With r2SCAN + harmonic transition-state theory, we obtain for Br migration by the interstitial mechanism in Ni2Al3 [P-3m1] (at rest Br takes a site of Ni and pushes that atom out, in the fastest direction, within the (001) plane, under 1 bar of Br2, as if the solution stayed dilute and no compound formed) (remark: not checked against measurements; the lowest interstitial has a host atom off its site, which may take a high barrier to reach; one saddle of the network is mostly a move of host atoms, with an assumed prefactor; reaching this path from the most stable site may cost more) a log10 P (permeability in atoms/m/s, T = 100 °C) of -42.6, a log10 P (permeability in atoms/m/s, T = 400 °C) of -15.8 and a log10 P (permeability in atoms/m/s, T = 800 °C) of -3.3.
Calculations on an O atom (bonded to 4 Zn; 3.26 Å from the defect) at an O vacancy holding two H (charge +2; as one H on metal and a hydroxyl; the missing O was bonded to 4 Zn; nearest metals Zn at 1.9 Å, Zn at 2.0 Å, Zn at 2.4 Å, Zn at 2.7 Å and Zn at 3.5 Å) in amorphous Ga-Zn mixed oxide with a molar Ga-to-Zn ratio of 1:5 with LAK on r2SCAN geometries (remark: such values missed their lab check; a learned potential made the glass) yield a nuclear quadrupole coupling constant C_Q of ¹⁷O of -1.95 MHz.
Calculations on N replacing O next to Ta replacing Hf in monoclinic hafnia [P2_1/c, #14] (O site surrounded by 4 Hf atoms averaging 2.20 Å away, m_tot(q = +1) = 1 μB, m_tot(q = 0) = 0 μB, q = +1 not in its ground-state configuration) with HISS (remark: one charge is never the lowest (negative U); this method missed its lab check) yield a transition level ε(0/+) measured from the VBM of 1.82 eV and a transition level ε(0/+) measured down from the CBM of 4.76 eV.
Calculations on an ordered monolayer of the alkyne C14H26 (R-C≡CH → RCC* + ½ H2, R = dodecyl) on clean Rh(111) single-crystal surface (Γ = 5.36 molecules nm⁻², 1/cell) with optB88-vdW on rev-vdW-DF2 geometries (remark: this kind of calculation missed its lab check; such changes were mostly too negative; noisy by about 0.05 eV) yield a change in work function after coating (Δφ) of -1.48 eV.
Calculations on the Mo((CH3)3CN)2(N(CH3)2)2* → Mo((CH3)3CN)2(CH3NCH2)(N(CH3)2)* + H* step on Mo(110) with a preadsorbed CN layer of 4.6 nm⁻² (slab area 1.75 × 10⁻¹⁴ cm² per cell) with harmonic transition-state theory on RPBE//rev-vdW-DF2 (remark: the surface itself rearranges; the layer rearranges into a higher form than its reference, and a lower one may exist) yield a log₁₀ of the reaction probability per gas-surface collision at 300 °C, without blocking by the layer of -40.5.
With PBEsol on HSE06 geometries, we obtain for interstitial Mn in diamond-cubic Ge [Fd-3m] (at the measured lattice, charge +2, spin 5/2, about Td symmetry, nucleus: Ge with 4 Ge at 2.45 to 2.52 Å and 1 Mn at 2.58 Å, 2.58 Å from the atom with the most spin, mean of 4 alike) (remark: the isotropic part lacks core polarization) an isotropic hyperfine coupling A_iso of the ⁷³Ge nucleus of 0.71 MHz and a b(⁷³Ge) (hyperfine tensor with A∥ = a + 2b) of 0.51 MHz.
With DFT (r2SCAN), we obtain for Zr replacing Cd in zinc-blende cadmium telluride (total magnetic moment 0 μB for q = +2 and 1 μB for q = +1) a mass-weighted displacement ΔQ between charge states +2 and +1 of 2.85 amu^½ Å and a ΔR_max between charge states +2 and +1 of 0.06 Å.
With r2SCAN on HSE06 geometries, we obtain for Sr replacing La next to Y replacing La in hexagonal lanthana [P-3m1, #164] (charge 0, spin 1/2, about C1 symmetry, nucleus: La with 7 O at 2.37 to 2.76 Å, 4.42 Å from the atom with the most spin) (remark: a lower, rearranged state exists; the isotropic part lacks core polarization) a ¹³⁹La Fermi contact hyperfine coupling of 10.6 MHz and an anisotropic ¹³⁹La hyperfine coupling constant b (A∥ = a + 2b) of 7.69 MHz.
With CCSD(T)//ωB97X-D3(BJ), we obtain for the gas-phase dissociative ionization e⁻ + BMe3(NHMe2) → BMe2(NHMe2) + CH3⁺ + 2 e⁻ (remark: not checked against measurements) a thermochemical threshold at 0 K of 13.90 eV.
With rev-vdW-DF2, we obtain for an ordered monolayer of the carboxylic acid C12H24O3 (R-COOH → RCOO* + ½ H2, R = 11-hydroxyundecyl) on bare Au(111) (3.92 molecules per nm², 2 per cell) (remark: this kind of calculation missed its lab check; without the herringbone reconstruction) a z_max(molecules) − z_max(uncoated surface), excluding H atoms of 12.4 Å.
Calculations on the band of the O-C stretch of CH2 bonded to C and O (mixed with the C-C stretch of CH3 bonded to C; one mode per cell) at the reacting site after the step O-H* + SiMe3(OEt) → O-SiMe2(OEt)* + CH4 on OH-terminated amorphous SiO2 (4.1 OH nm⁻²) (computational cell 1.5 nm² in area) with r2SCAN+rVV10 (remark: not checked against measurements; one small patch, and a learned potential made the glass; the product may have lower forms) yield an absolute IR intensity A per cell (E-field perpendicular to the surface) of 4.8 km/mol.
With hybrid DFT (HSE06), we obtain for Cr replacing Si in sinoite (disilicon dinitride oxide) (charge -1, spin 3/2, about C1 symmetry, nucleus: Si with 1 O at 1.63 Å and 3 N at 1.68 to 1.74 Å, 3.17 Å from the atom with the most spin) a spin-up minus spin-down electron count in the atom's Voronoi cell of 0.009 electrons, a s-orbital spin population in the atom's PAW sphere of 0.003 electrons, a p contribution to the site's PAW-sphere spin magnetisation of 0.005 electrons and a d-orbital spin population in the atom's PAW sphere of 0.002 electrons.
With ωB97M-V/SMD//B3LYP-D4, we obtain for the second intermediate state on the reaction path for Sn–O bond rupture by H3PO4 in water-solvated Sn(OH)3-OSn(OH)3 (cluster model for SnO2) (no further explicit waters, etchant at 1 mol/L, a path on which the metal first binds the new group; at this point: with the bond whole and a new group other than water on the metal) a Sn(central)–O(leaving) Wiberg index of 0.35, an IAO partial charge of the central Sn of 1.98 e and an IAO charge on the leaving O of -0.84 e.
Calculations on a near-interface V_Si decorated with H at the Si3N4–Si(001) interface (in the silicon, 3.8 Å away from interface 1) with hybrid DFT (HSE06) (remark: one site in one model; the defect moves or rebonds away from this site; includes a wider rearrangement of the stack; not checked against measurements) yield an energy released on binding a free H atom, with the defect in charge state -2 both before and after of 2.12 eV and a binding energy relative to an isolated H atom with the Fermi level at the Si conduction band minimum (positive = bound) of 2.12 eV.
With DFT (r2SCAN), we obtain for an O atom (bonded to 3 In and 1 Zn; 2.96 Å from the defect) at interstitial H (charge +1; as a hydroxyl; nearest metals Ga at 2.4 Å, Ga at 2.6 Å, In at 2.7 Å, Ga at 2.8 Å and Ga at 3.0 Å) in amorphous In-Ga-Zn oxide (In:Ga:Zn = 2:3:1) (remark: such values missed their lab check; a learned potential made the glass; the sign means little, as η is near 1) a nuclear quadrupole coupling constant C_Q of ¹⁷O of -2.40 MHz and an asymmetry η_Q of the quadrupole coupling tensor of 0.93.
Calculations on the V_Ni–N complex in trinickel aluminide [Pm-3m, #221] (N with 5 neighboring Ni, incl. vacancy formation, μ_N from NH3 with H2 released, μ_Ni from pure Ni) with r2SCAN+rVV10 on rescaled r2SCAN geometries (remark: not checked against measurements; run without spin, though r2SCAN would give the crystal moments) yield a dissolution energy neglecting zero-point vibrations of 1.93 eV and an energy of dissolution (r2SCAN ZPVE included) of 1.52 eV.